Simulation summary

La2FeTiSiN3 [P21/m] (double counting: fixed, bands: pbesol, kelvin: 600) was studied in PBEsol+DMFT at 600 K with a fixed double counting, where its magnetic ions' share of the states at the poorer edge of the gap by DMFT, taken as 0 if there is no gap or a wide band sets it equals 0.00 %.
Within PBEsol+DMFT at 600 K with a fixed double counting, V2Te3 [C2/m, #12] (double counting: fixed, bands: pbesol, kelvin: 600) is found to have a magnetic ions' share of the states at the poorer edge of the gap by DMFT, taken as 0 if there is no gap or a wide band sets it of 0.00 %.
InPd14CoTh4 [C2/m, #12] (double counting: fixed, bands: pbesol, kelvin: 600) was studied in PBEsol+DMFT at 600 K with a fixed double counting, where its magnetic ions' share of the states at the poorer edge of the gap by DMFT, taken as 0 if there is no gap or a wide band sets it equals 0.00 %.
Within PBEsol+DMFT at 600 K with a fixed double counting, K4V7CuAs8 [C2] (double counting: fixed, bands: pbesol, kelvin: 600) is found to have a magnetic ions' share of the states at the poorer edge of the gap by DMFT, taken as 0 if there is no gap or a wide band sets it of 0.00 %.